Simulation summary

Crystal & Symmetry & Case & Functional & Result \\
\hline
LaLuS3 & P3m1, No. 156 & - & HSE06@PBE & calculated min. direct gap 3.344 eV \\
Mg2O5Zn3 & R3m, No. 160 & at a pressure of 6 GPa & PBE & electron effective mass m* 0.23 m₀ \\